DFT results

According to r2SCAN+U, Mn3Cr(PO4)6 [R3] has a bulk modulus B of 75 GPa.

According to r2SCAN+rVV10, BaBiBSe<sub>4</sub> [P2<sub>1</sub>/m] has a m<sub>e</sub>*[010] of 0.26 m_e, an effective mass of electrons at an angle of 20° to the normal of the ab plane of 0.89 m_e and an effective mass of electrons at an angle of 20° to the crystallographic a axis of 1.8 m_e.